| Crystal | Functional | Remark | Formation energy [eV atom⁻¹] |
|---|---|---|---|
| Ga13Sb18Te45.5Se23.5 glass | r2SCAN+D3 | a learned potential made the glass | -0.169 |
| Si20Te67.2Se12.8 glass | r2SCAN+D3 | a learned potential made the glass | -0.012 |